Computed values

DFT-PBEsol predicts that antisite disorder in Al3Hf [I4/mmm] (D0₂₂ structure, long-range order parameter S = 0.75, with 1 for perfect order and 0 for a random alloy) has a minimum interatomic distance r_min for Hf-Hf pairs of 2.89 Å, a d_min(Hf–Al) of 2.70 Å and a minimum interatomic distance r_min for Al-Al pairs of 2.59 Å.
DFT-PBEsol gives antisite disorder in HfSi2 [Cmcm] (S_LRO = 0.76, versus 1 for the ordered crystal and 0 for random site occupancy) (remark: the lattice partly rebuilt itself on relaxing) a minimum interatomic distance r_min for Hf-Hf pairs of 2.70 Å, a d_min(Hf–Si) of 2.51 Å and a minimum interatomic distance r_min for Si-Si pairs of 2.26 Å.
DFT-PBEsol gives randomly placed Al atoms on Hf sites in HfAl [Cmcm] (6.2 defects per 100 lattice sites, i.e. 12% of the Hf sublattice) a minimum interatomic distance r_min for Hf-Hf pairs of 2.98 Å, a d_min(Hf–Al) of 2.77 Å and a minimum interatomic distance r_min for Al-Al pairs of 2.56 Å.